Simulation summary

We ran PBEsol+DMFT on tetragonal Fe4YGe2(100) surface in P4_2/mnm (film 10.7 angstroms in thickness) and found that its long-time d-shell moment in the paramagnet (maximum over sites) is 1.942 μ_B and its max. instantaneous d moment is 2.420 μ_B.
When hexagonal Sc2SbSe(11-20) surface in P-6m2 (film 3.9 angstroms in thickness) is calculated with mBEEF, the density of states within about 0.2 eV of the Fermi energy is 0.577 states/eV per atom.